Calculated properties

compound & system & theory & remark & energy of the transition state relative to the neutral dangling bond alone and HCl in the gas [eV] \\
\hline
As dangling-bond defect (two Ga back bonds) in the near-interface region of the Al2O3/GaAs(001) stack with As-terminated GaAs & 0.7 Å into the GaAs from interface 1, the upper As-terminated (001) face of GaAs against Al2O3, total charge 0, reaction: among the atoms of As• + HCl, a step that breaks Cl-H and forms As-H and Al-Cl & RPBE & one path at one site in one model; a more direct path may be much lower; not checked against measurements & 1.57 \\
a Ga dangling bond (backed by three N) near the interface of SiO2 on the polar faces of Al0.25Ga0.75N & 0.6 Å into the Al0.25Ga0.75N from interface 1, the metal face, (0001), of Al0.25Ga0.75N against SiO2, total charge 0, reaction: among the atoms of Ga• + HCl, a step that breaks Ga-Cl, Ga-H, Ga-O and Cl-H and forms Al-Cl and O-H & HISS & one path at one site in one model; a more direct path may be much lower; not checked against measurements & -0.22 \\
Ge_2Si≡Ge• near SiO2 on relaxed Si0.25Ge0.75(001) & 0.5 Å into the Si0.25Ge0.75 from interface 2, total charge 0, reaction: Ge• + HCl → Ge-Cl + H & r²SCAN & one path at one site in one model; a route with other bond changes is lower; not checked against measurements & 1.13 \\